First-principles data

CdI2-type HfTe2 | r2SCAN+rVV10 | theoretical VBM–CBM gap: 0.00 eV
(H3O)Na3(SO4)2·H2O (space group No. 1) | HSE06 | theoretical smallest direct gap: 7.00 eV
ordered TaTe0.5Se1.5 (space group No. 186) | vdW-DF-cx | theoretical density: 8.98 g cm⁻³ | density of states at the Fermi level: 0.90 per eV per atom
LiTl2TaS4 (space group No. 40) | PBE | magnetic moment: 0.00 Bohr magnetons per atom
CsCd2Se3 (space group No. 8), spin polarisation off | r2SCAN+rVV10 | theoretical smallest direct gap: 1.73 eV
NO3Cl (space group No. 36) | r2SCAN+D4 | theoretical density: 2.02 g cm⁻³ | energy above the convex hull of competing phases: 58 meV per atom
NaCa2YPb2 (space group P-4m2) | r²SCAN | theoretical VBM–CBM gap: 0.71 eV
BeNb2O4 (space group Pmc21) | PBE | theoretical density: 5.70 g cm⁻³ | energy above the convex hull of competing phases: 112 meV per atom | cohesive energy per atom: 6.65 eV atom⁻¹